DFT results

We ran optB86b-vdW on Cu substituting for Co in Nb2Cr3Co (space group R-3m) (1 in 4) and found that its electronic density of states near the Fermi level (within about 0.4 eV) is 1.257 states/eV per atom.

When Au substituting for Pd (8-fold site) in Sr3LaPd4 (space group P4/mmm) (1 out of 16) is calculated with PBEsol, the electronic density of states near the Fermi level (within about 0.4 eV) is 0.396 states/eV per atom.

We ran r²SCAN+D3(BJ) on a neutral Cu-on-Ti antisite in ZrTiPd2Cu2Al2 (space group P-4m2) (32-atom cell) and found that its electronic density of states near the Fermi level (within about 0.4 eV) is 0.464 states/eV per atom.

When a neutral Ge vacancy (6-fold site) in CoPtGe2 (space group P21/m) (32-atom simulation cell) is calculated with MS-B86bl, the electronic density of states near the Fermi level (within about 0.4 eV) is 0.425 states/eV per atom.

When mitrofanovite Pt3Te4 is calculated with r²SCAN+rVV10, the electronic density of states near the Fermi level (within about 0.4 eV) is 0.316 states/eV per atom.

We ran r²SCAN+rVV10 on a neutral Ti vacancy (site 2 of 2) in NbWTi2O8 (space group Cmm2) (24-atom simulation cell) and found that its electronic density of states near the Fermi level (within about 0.4 eV) is 0.368 states/eV per atom.

When neutral antisite Sn on the Ta sublattice (6-fold site) in Ta4B3Sn (space group P63/mmc) (48-atom simulation cell) is calculated with r²SCAN+SOC, the electronic density of states near the Fermi level (within about 0.4 eV) is 0.253 states/eV per atom.

When Ge substituting for Si (site 4 of 4) in IrPt2PdSi4 (space group Pm) (25% Ge substitution) is calculated with revTPSS, the electronic density of states near the Fermi level (within about 0.4 eV) is 0.246 states/eV per atom.